Computed values

## Pt4S3O [I-42m]
AM05 results
remark: doubtful: it includes the strain energy of another functional's geometry
alloy formation enthalpy from the P42/mmc parent compounds PtS and PtO: 15.47 meV atom⁻¹

## Pt4SO3 [I-42m, no. 121]
RPA@r2SCAN results
alloy formation enthalpy from the P42/mmc parent compounds PtS and PtO: 26.38 meV atom⁻¹